Calculated properties

At the r2SCAN+D3(BJ)-ATM level, RbGaBrCl2 in P1 (remark: doubtful) shows a harmonic mean of the directional hole effective masses of 2.322 m_e.

At the BLYP level, PoAlGaSe4 in I-4, #82 shows a harmonic mean of the directional hole effective masses of 0.849 m_e.

According to PBEsol, Cu2ScAlCl8 in C2 (remark: doubtful: it relaxed to a cell whose proportions differ from the given one's by over 8%) has a harmonic mean of the directional hole effective masses of 5.535 m_e, a Hill shear modulus of 5.46 GPa, a Hill-averaged Young's modulus of 13.11 GPa, a highest Γ-point phonon frequency of the simulation cell of 477.6 1/cm, a mixing enthalpy with respect to I-4 CuScCl4 and I-4 CuAlCl4 of 0.419 meV atom⁻¹ and a Poisson's ratio (Voigt–Reuss–Hill average) of 0.200.

At the r2SCAN level, BaPtF in R-3m, #166 (remark: doubtful) shows a harmonic mean of the directional hole effective masses of 0.801 m_e.

At the LDA level, Mg4S2SeTe in C2/m, #12 (remark: doubtful) shows a harmonic mean of the directional hole effective masses of 0.391 m_e.

According to LDA, Pb2Ti3O8 in C2/m, #12 has a harmonic mean of the directional hole effective masses of 0.564 m_e.

At the r2SCAN level, K2Tl3InBr6 in C2, #5 (remark: doubtful) shows a harmonic mean of the directional hole effective masses of 0.838 m_e.

According to PBEsol, CsScO2 in R-3m, #166 has a harmonic mean of the directional hole effective masses of 0.972 m_e, a Hill shear modulus of 57.66 GPa, a Hill-averaged Young's modulus of 145.8 GPa, a c11 of 222.7 GPa and a c12 of 68.99 GPa.